DFT results

Crystal, Symmetry, Theory, Result
TaVRu, I4mm, r²SCAN, Ta 5d orbital occupancy per atom 3.9; occupied Ta 5d band center relative to the Fermi level -2.95 eV; V 3d orbital occupancy per atom 3.8; occupied V 3d band center relative to the Fermi level -2.22 eV; Ru 4d orbital occupancy per atom 7.3; occupied Ru 4d band center relative to the Fermi level -3.49 eV
LaAuZn2, F-43m, r²SCAN, La 5d orbital occupancy per atom 3.2; occupied La 5d band center relative to the Fermi level -2.27 eV; La 4f orbital occupancy per atom 0.2; occupied La 4f band center relative to the Fermi level -2.13 eV; Au 5d orbital occupancy per atom 9.6; occupied Au 5d band center relative to the Fermi level -4.63 eV
La4CoInBi, Cmcm, r²SCAN, Bi 6p orbital occupancy per atom 3.8; occupied Bi 6p band center relative to the Fermi level -2.15 eV
Nb2MoRh9, P4/mmm, r²SCAN, Nb 4d orbital occupancy per atom 4.0; occupied Nb 4d band center relative to the Fermi level -3.39 eV; Mo 4d orbital occupancy per atom 5.0; occupied Mo 4d band center relative to the Fermi level -3.50 eV; Rh 4d orbital occupancy per atom 8.2; occupied Rh 4d band center relative to the Fermi level -3.20 eV
Sc2RuBi, P4/mmm, r²SCAN, Sc 3d orbital occupancy per atom 1.8; occupied Sc 3d band center relative to the Fermi level -2.24 eV; Ru 4d orbital occupancy per atom 7.5; occupied Ru 4d band center relative to the Fermi level -2.32 eV; Bi 6s orbital occupancy per atom 1.8; occupied Bi 6s band center relative to the Fermi level -11.43 eV
Yb3AuIn3Ge2, P-62m, r²SCAN, Yb 5d orbital occupancy per atom 1.8; occupied Yb 5d band center relative to the Fermi level -3.81 eV; Yb 4f orbital occupancy per atom 13.8; occupied Yb 4f band center relative to the Fermi level -0.35 eV; Au 5d orbital occupancy per atom 9.5; occupied Au 5d band center relative to the Fermi level -5.50 eV
GeSi15, P-1, r²SCAN, Ge 4s orbital occupancy per atom 1.3; centroid of the occupied Ge 4s PDOS (E_VBM = 0) -9.22 eV; Ge 4p orbital occupancy per atom 2.8; centroid of the occupied Ge 4p PDOS (E_VBM = 0) -3.49 eV; Si 3p orbital occupancy per atom 2.8; centroid of the occupied Si 3p PDOS (E_VBM = 0) -3.69 eV
VPt12Sn3, P4/mmm, r²SCAN, V 3d orbital occupancy per atom 3.7; occupied V 3d band center relative to the Fermi level -2.47 eV; Pt 5d orbital occupancy per atom 9.0; occupied Pt 5d band center relative to the Fermi level -3.64 eV; Sn 5s orbital occupancy per atom 1.4; occupied Sn 5s band center relative to the Fermi level -8.41 eV
HfTi3P4, P3m1, r²SCAN, Hf 5d orbital occupancy per atom 3.2; Ti 3d orbital occupancy per atom 3.0; occupied Ti 3d band center relative to the Fermi level -2.73 eV; P 3p orbital occupancy per atom 3.8; occupied P 3p band center relative to the Fermi level -3.93 eV
HfNb2Ru5B2, Cmmm, r²SCAN, B 2p orbital occupancy per atom 2.4; occupied B 2p band center relative to the Fermi level -4.46 eV
TiVMnN, I4mm, r²SCAN, N 2p orbital occupancy per atom 4.2; occupied N 2p band center relative to the Fermi level -5.70 eV
La4Fe2Sn5, P-1, r²SCAN, Sn 5s orbital occupancy per atom 1.4; occupied Sn 5s band center relative to the Fermi level -7.40 eV; Sn 5p orbital occupancy per atom 2.9; occupied Sn 5p band center relative to the Fermi level -2.23 eV
K3BiF6, P2_1/c, r²SCAN, K 3p orbital occupancy per atom 6.0; centroid of the occupied K 3p PDOS (E_VBM = 0) -11.06 eV; Bi 6s orbital occupancy per atom 1.8; centroid of the occupied Bi 6s PDOS (E_VBM = 0) -7.07 eV; Bi 6p orbital occupancy per atom 1.0; centroid of the occupied Bi 6p PDOS (E_VBM = 0) -3.77 eV
tungsten oxytetrabromide, I4, r²SCAN+rVV10, W 5d orbital occupancy per atom 3.7; centroid of the occupied W 5d PDOS (E_VBM = 0) -3.85 eV; O 2p orbital occupancy per atom 4.7; centroid of the occupied O 2p PDOS (E_VBM = 0) -4.51 eV; Br 4p orbital occupancy per atom 5.2; centroid of the occupied Br 4p PDOS (E_VBM = 0) -1.60 eV
Ce3PuO8, R-3m, r²SCAN+U, Pu 5f orbital occupancy per atom 4.7; centroid of the occupied Pu 5f PDOS (E_VBM = 0) -1.28 eV; O 2p orbital occupancy per atom 4.7; centroid of the occupied O 2p PDOS (E_VBM = 0) -2.47 eV
SrMgAgGe2, I-4m2, r²SCAN, Ag 4d orbital occupancy per atom 9.8; occupied Ag 4d band center relative to the Fermi level -5.17 eV; Ge 4s orbital occupancy per atom 1.6; occupied Ge 4s band center relative to the Fermi level -8.66 eV; Ge 4p orbital occupancy per atom 3.7; occupied Ge 4p band center relative to the Fermi level -2.53 eV
C26H38CuN4O8, P1, r²SCAN+rVV10, C 2p orbital occupancy per atom 2.7; centroid of the occupied C 2p PDOS (E_VBM = 0) -5.48 eV; O 2p orbital occupancy per atom 4.7; centroid of the occupied O 2p PDOS (E_VBM = 0) -3.63 eV
Th11Ru12C18, I-43m, r²SCAN, Th 6d orbital occupancy per atom 2.5; occupied Th 6d band center relative to the Fermi level -3.36 eV; Th 5f orbital occupancy per atom 0.6; occupied Th 5f band center relative to the Fermi level -2.28 eV; Ru 4d orbital occupancy per atom 7.0; occupied Ru 4d band center relative to the Fermi level -3.23 eV
C6H9ClCuN2O4, P-1, r²SCAN+rVV10, C 2p orbital occupancy per atom 2.4; centroid of the occupied C 2p PDOS (E_VBM = 0) -5.39 eV; O 2p orbital occupancy per atom 4.9; centroid of the occupied O 2p PDOS (E_VBM = 0) -4.02 eV; Cl 3p orbital occupancy per atom 5.6; centroid of the occupied Cl 3p PDOS (E_VBM = 0) -1.82 eV
Fe3(P2O7)2, P2_1/c, r²SCAN+U, Fe 3d orbital occupancy per atom 5.8; centroid of the occupied Fe 3d PDOS (E_VBM = 0) -5.97 eV; P 3p orbital occupancy per atom 1.1; centroid of the occupied P 3p PDOS (E_VBM = 0) -7.01 eV; O 2p orbital occupancy per atom 5.1; centroid of the occupied O 2p PDOS (E_VBM = 0) -4.60 eV
NH4BPO4F, P2_13, r²SCAN, P 3p orbital occupancy per atom 1.1; centroid of the occupied P 3p PDOS (E_VBM = 0) -4.99 eV; O 2p orbital occupancy per atom 5.0; centroid of the occupied O 2p PDOS (E_VBM = 0) -2.54 eV; F 2p orbital occupancy per atom 5.6; centroid of the occupied F 2p PDOS (E_VBM = 0) -3.28 eV
Zr4Ge2CN, P-3m1, r²SCAN, C 2p orbital occupancy per atom 3.3; occupied C 2p band center relative to the Fermi level -3.32 eV; N 2p orbital occupancy per atom 4.0; occupied N 2p band center relative to the Fermi level -5.44 eV
Sc6Cu2In, Immm, r²SCAN, In 5p orbital occupancy per atom 3.0; occupied In 5p band center relative to the Fermi level -2.04 eV
potassium zinc pyrophosphate, P4_2/mnm, r²SCAN, O 2p orbital occupancy per atom 5.1; centroid of the occupied O 2p PDOS (E_VBM = 0) -2.71 eV
TiFe14Ga, Cmmm, r²SCAN, Ga 4p orbital occupancy per atom 2.9; occupied Ga 4p band center relative to the Fermi level -3.71 eV
In3Ta3O6(BO3)2, P-62m, r²SCAN, B 2p orbital occupancy per atom 1.1; centroid of the occupied B 2p PDOS (E_VBM = 0) -6.18 eV; O 2p orbital occupancy per atom 4.9; centroid of the occupied O 2p PDOS (E_VBM = 0) -4.06 eV
Ca2V2O7(O2), C2/c, r²SCAN, V 3d orbital occupancy per atom 2.9; centroid of the occupied V 3d PDOS (E_VBM = 0) -2.80 eV; O 2p orbital occupancy per atom 4.7; centroid of the occupied O 2p PDOS (E_VBM = 0) -2.01 eV
TaGa2Al, I-4m2, r²SCAN, Al 3p orbital occupancy per atom 2.0; occupied Al 3p band center relative to the Fermi level -4.75 eV
FeZrBr7, Pc, r²SCAN+U+rVV10, Fe 3d orbital occupancy per atom 5.9; centroid of the occupied Fe 3d PDOS (E_VBM = 0) -5.53 eV; Zr 4d orbital occupancy per atom 2.6; Br 4p orbital occupancy per atom 5.3; centroid of the occupied Br 4p PDOS (E_VBM = 0) -1.47 eV
C4H9Br2NO2Pb2, P-1, r²SCAN+rVV10, Br 4p orbital occupancy per atom 5.5; centroid of the occupied Br 4p PDOS (E_VBM = 0) -1.47 eV
RbNaAg2Se2, P-3m1, r²SCAN+rVV10, Rb 4p orbital occupancy per atom 6.0; centroid of the occupied Rb 4p PDOS (E_VBM = 0) -11.31 eV; Ag 4d orbital occupancy per atom 9.9; centroid of the occupied Ag 4d PDOS (E_VBM = 0) -4.04 eV; Se 4p orbital occupancy per atom 5.1; centroid of the occupied Se 4p PDOS (E_VBM = 0) -2.54 eV
KTl2LaBr6, P21/c, r²SCAN+rVV10, K 3p orbital occupancy per atom 6.0; centroid of the occupied K 3p PDOS (E_VBM = 0) -12.13 eV; Tl 6s orbital occupancy per atom 2.0; centroid of the occupied Tl 6s PDOS (E_VBM = 0) -3.28 eV; Tl 6p orbital occupancy per atom 0.8; La 5d orbital occupancy per atom 1.6